Simulation summary

r²SCAN+rVV10 predicts that a neutral Li vacancy (site 2 of 2) in Li2CuMoWO8 in #1 (26-atom simulation cell) has a net μ_spin per cell of 3 Bohr magnetons and a largest single-site spin moment (m_max) of 0.927 Bohr magnetons.
r2SCAN meta-GGA predicts that C substituting for N (site 7 of 8) in ordered Sn0.5Ge1.5SiN4 in #6 (substitution level 1/16) has a net μ_spin per cell of 1 Bohr magnetons and a largest single-site spin moment (m_max) of 0.441 Bohr magnetons.
PBEsol+D3(BJ) gives As substituting for S (site 2 of 3) in Sn2S3Se in P3m1 (under +1% of biaxial strain in the (0001) plane, 1 in 12) (remark: doubtful) a net μ_spin per cell of 0.071 Bohr magnetons and a largest single-site spin moment (m_max) of 0.019 Bohr magnetons.
HSE06 hybrid DFT gives N substituting for O (next to 2 Fe) in Sr2FeO3Cl in P4/nmm (16.7% N) a net μ_spin per cell of 9.37 Bohr magnetons and a largest single-site spin moment (m_max) of 4.118 Bohr magnetons.
r2SCAN meta-GGA gives Ga substituting for Zn in ordered Cd0.75Zn0.25S0.5Se0.5 in #156 (substitution level 1/4) (remark: doubtful: the moment doesn't fit the electron count, so bands are partly filled on this k-mesh) a net μ_spin per cell of 0.674 Bohr magnetons and a largest single-site spin moment (m_max) of 0.183 Bohr magnetons.
PBE+D3(BJ) gives a neutral Si vacancy in willemite-II Si3N4 (28-atom simulation cell) a net μ_spin per cell of 4 Bohr magnetons and a largest single-site spin moment (m_max) of 0.233 Bohr magnetons.
DFT-LDA predicts that a neutral W interstitial in WMoSe4 in P-3m1 (36-atom cell) (remark: doubtful) has a net μ_spin per cell of 0.000 Bohr magnetons.
r²SCAN+D3(BJ) gives neutral interstitial Li in β-SiC (32-atom simulation cell) (remark: doubtful: the moment doesn't fit the electron count, so bands are partly filled on this k-mesh) a net μ_spin per cell of 0.769 Bohr magnetons and a largest single-site spin moment (m_max) of 0.013 Bohr magnetons.
PBE+D4 gives S substituting for Cl in LiCl (lithium chloride) in #166 (+1% equibiaxial strain parallel to (111), S doping level 3.7%) a net μ_spin per cell of 1 Bohr magnetons and a largest single-site spin moment (m_max) of 0.852 Bohr magnetons.
GGA-PBE gives O substituting for F (site 2 of 4) in CsAs4F13 in #82 (substitution level 1/26) a net μ_spin per cell of 1 Bohr magnetons and a largest single-site spin moment (m_max) of 0.470 Bohr magnetons.
r2SCAN meta-GGA predicts that a neutral N vacancy (site 5 of 16) in ordered Si2.25Ge0.75N4 in #1 (28-atom simulation cell) has a net μ_spin per cell of 1 Bohr magnetons and a largest single-site spin moment (m_max) of 0.104 Bohr magnetons.
DFT-LDA predicts that a neutral Be vacancy in beta-BeO (32-atom simulation cell) has a net μ_spin per cell of 2 Bohr magnetons and a largest single-site spin moment (m_max) of 0.256 Bohr magnetons.
GGA-PBE predicts that a neutral Ga vacancy in InGaAlAs3 (indium gallium aluminum arsenide) in #44 (30-atom simulation cell) (remark: doubtful) has a net μ_spin per cell of 0.499 Bohr magnetons and a largest single-site spin moment (m_max) of 0.054 Bohr magnetons.
GGA-PBE predicts that a neutral Pb-on-Br antisite in Pb2F2ClBr in #99 (24-atom simulation cell) has a net μ_spin per cell of 1 Bohr magnetons and a largest single-site spin moment (m_max) of 0.585 Bohr magnetons.
GGA-PBEsol predicts that V substituting for Sn in Sc2ZnSnO6 in R3 (1 in 4) has a net μ_spin per cell of 1 Bohr magnetons and a largest single-site spin moment (m_max) of 0.918 Bohr magnetons.
GGA-PBEsol gives Pt substituting for Cr in CrFeO3 in R-3 (1 in 8) a net μ_spin per cell of 18 Bohr magnetons and a largest single-site spin moment (m_max) of 3.695 Bohr magnetons.
GGA-PBE predicts that Ga substituting for Sn (next to 3 S and 3 Se) in a sheet of Sn3S2Se4 (substitution level 1/9) (remark: doubtful) has a net μ_spin per cell of 0.500 Bohr magnetons and a largest single-site spin moment (m_max) of 0.056 Bohr magnetons.
r2SCAN meta-GGA predicts that N substituting for O (site 1 of 2) in Rb3NbO8 (rubidium niobium oxide) in #121 (substitution level 1/16) has a net μ_spin per cell of 1 Bohr magnetons and a largest single-site spin moment (m_max) of 0.503 Bohr magnetons.
DFT-LDA gives C substituting for N (site 4 of 6) in Al3B5N8 in #8 (substitution level 1/16) (remark: doubtful) a net μ_spin per cell of 0.500 Bohr magnetons and a largest single-site spin moment (m_max) of 0.291 Bohr magnetons.
GGA-PBE gives In substituting for Ge in phenacite-type Ge3N4 (substitution level 1/12) (remark: doubtful) a net μ_spin per cell of 0.482 Bohr magnetons and a largest single-site spin moment (m_max) of 0.092 Bohr magnetons.
PBE+D3 predicts that Si substituting for As in Ag3AsS3 in #161 (with 25% silicon) has a net μ_spin per cell of 1 Bohr magnetons and a largest single-site spin moment (m_max) of 0.213 Bohr magnetons.
SCAN predicts that As substituting for S in vysotskite (PdS) (substitution level 1/16) (remark: doubtful: the moment doesn't fit the electron count, so bands are partly filled on this k-mesh) has a net μ_spin per cell of 0.630 Bohr magnetons and a largest single-site spin moment (m_max) of 0.079 Bohr magnetons.
GGA-PBE predicts that a neutral Al vacancy (site 3 of 3) in Ga4Al3Sb7 in Cm (42-atom cell) has a net μ_spin per cell of 0.997 Bohr magnetons and a largest single-site spin moment (m_max) of 0.199 Bohr magnetons.
r²SCAN+D3(BJ) predicts that P substituting for S in ordered GaSe0.5S0.5 in #187 (with 12.5% phosphorus) (remark: doubtful: the moment doesn't fit the electron count, so bands are partly filled on this k-mesh) has a net μ_spin per cell of 0.553 Bohr magnetons and a largest single-site spin moment (m_max) of 0.084 Bohr magnetons.
r2SCAN meta-GGA gives a neutral As-on-Ga antisite (site 5 of 7) in Ga7PAs4Sb2 in #8 (42-atom simulation cell) (remark: doubtful) a net μ_spin per cell of 0.222 Bohr magnetons and a largest single-site spin moment (m_max) of 0.030 Bohr magnetons.
r2SCAN meta-GGA predicts that a neutral Ag vacancy in AgTcO4 (silver technetium oxide) in #88 (24-atom simulation cell) has a net μ_spin per cell of 1 Bohr magnetons and a largest single-site spin moment (m_max) of 0.208 Bohr magnetons.
vdW-DF-cx gives a neutral Ge vacancy in GeSi2N4 in #11 (28-atom simulation cell) (remark: doubtful: the moment doesn't fit the electron count, so bands are partly filled on this k-mesh) a net μ_spin per cell of 3.75 Bohr magnetons and a largest single-site spin moment (m_max) of 0.813 Bohr magnetons.
PBE+D4 gives S substituting for Cl in Rb2Cs2PCl in #166 (substitution level 1/4) (remark: doubtful) a net μ_spin per cell of 0.000 Bohr magnetons and a largest single-site spin moment (m_max) of 0.000 Bohr magnetons.
GGA-PBE gives a neutral I vacancy in ordered Cs0.5Rb0.5I in #166 (28-atom simulation cell) (remark: doubtful: the moment doesn't fit the electron count, so bands are partly filled on this k-mesh) a net μ_spin per cell of 0.773 Bohr magnetons and a largest single-site spin moment (m_max) of 0.005 Bohr magnetons.
r²SCAN+D4 predicts that Cu substituting for Mg in ordered Mg0.25Zn0.75O in #156 (substitution level 1/4) has a net μ_spin per cell of 1 Bohr magnetons and a largest single-site spin moment (m_max) of 0.683 Bohr magnetons.
GGA-PBE predicts that C substituting for N (next to 3 Si) in ordered Ge1.5Si1.5N4 in #146 (substitution level 1/16) has a net μ_spin per cell of 1 Bohr magnetons and a largest single-site spin moment (m_max) of 0.218 Bohr magnetons.
GGA-PBE predicts that N substituting for O (site 1 of 8) in ordered Mg0.5Zn0.5O in #156 (substitution level 1/24) has a net μ_spin per cell of 0.997 Bohr magnetons and a largest single-site spin moment (m_max) of 0.433 Bohr magnetons.